* (2×1)-reconstructed Si(100) surface with each dimer atom capped by a single H, band of the bend of SiH bonded to three Si (4 modes per cell) at the reacting site after the step Si-H* + Hf(NEt2)4 → Si-Hf(NEt2)3* + HNEt2, simulation cell of 1.2 nm²: DFT-PBEsol (remark: the product may have lower forms) intensity-weighted ⟨ν̃_harm⟩ 604 cm⁻¹
* bare (110)-oriented Mo, band of the bend of OH bonded to three Mo (the higher in wavenumber of 2 such; one mode per cell) at the reacting site after the step H2O → OH* + H* (H2O dissociates at a bond to H), simulation cell of 1.1 nm²: DFT-PBEsol (remark: such values missed their lab check in r2SCAN+rVV10; the product may have lower forms) harmonic frequency 589 cm⁻¹